triclinic Li$_{3}$La$_{3}$W$_{2}$O$_{12}$ in P1
functional: DFT-r2SCAN
average volume per atom: 12.3 A^3/atom

B20 PdAl
functional: DFT-r2SCAN
formation energy from the elements: -0.93 eV/atom
lab value: PdAl (phase not stated): formation enthalpy -180 kJ/mol, or -0.95 eV/atom

rhombohedral Tl$_{3}$TmU$_{3}$O$_{12}$ in R$\bar{3}$m, temperature: 300
functional: DFT-r2SCAN
max. principal κ$_{L}$ (300 K, BTE, r2SCAN): 3.28 W/mK
κ$_{L}$ (avg., isotopically pure, 300 K, r2SCAN-BTE): 3.15 W/mK
4ph scattering rate Γ$_{4ph}$ normalised by the total rate for heat-carrying modes at 300 K (BTE with r2SCAN force constants): 12 %
phonon mean-free-path at a normalised accumulated thermal conductivity of 0.5 at 300 K (Peierls–Boltzmann equation, r²SCAN): 8.1 nm

rhombohedral MoB$_{3}$ in R$\bar{3}$m
functional: DFT-r2SCAN
formation energy from the elements: -0.30 eV/atom

orthorhombic Cs$_{2}$Ni$_{3}$S$_{4}$ in Fmmm, temperature: 600, bands: hse06, carriers: electrons, doping: 21
functional: r2SCAN's bands fitted to HSE06's (with spin-orbit coupling)
SOC-included HSE06 gap of the input bands: 2.41 eV

LaPd7B2 in P-6m2
functional: DFT-PBEsol
frequency of the lowest-lying optic mode at the zone centre: -24 cm^-1
highest Γ-point phonon frequency without LO–TO splitting: 641 cm^-1

hexagonal Nb$_{2}$BeBP in P$\bar{6}$m2
functional: DFT-PBEsol
electrical resistivity at 300 K: 28.3 uOhm cm

TlLu(SO4)2 in R-3
functional: r2SCAN, of the electrons alone, at long wavelengths
refractive index anisotropy (Δn): 0.024
real part of the refractive index: 1.708

orthorhombic Pd$_{2}$Te in Cmcm
functional: DFT-r2SCAN
rms Fermi velocity: 4.68 10⁵ m/s
average plasma frequency parallel to the layers calculated with r2SCAN: 4.31 eV

rhombohedral TlMgTa$_{2}$O$_{6}$ in R3
functional: DFT-r2SCAN
volumetric mass density: 9.23 g/cm3
signed distance to the hull of all other phases (positive above): 320 meV atom⁻¹
crystal binding energy relative to isolated atoms: 6.18 eV/atom
Fermi-level density of states: 0.24 per eV per atom

BiSbF6 in Pm
functional: r2SCAN+rVV10
total magnetic moment per atom: 0.00 μ_B/atom

tetragonal AlTi$_{2}$N$_{3}$ in I4/mmm
functional: DFT-r2SCAN
total magnetic moment per atom: 0.00 μ_B/atom